Calculated properties

At the r2SCAN+rVV10 level, monoclinic RuCoBr6 (space group C2/m) shows a mean distance from the Co site to its 4 nearest neighbours of 2.407 Å.

According to r2SCAN meta-GGA, monoclinic CoLiNaS2 (space group Cm) has a mean distance from the Co site to its 4 nearest neighbours of 2.354 Å.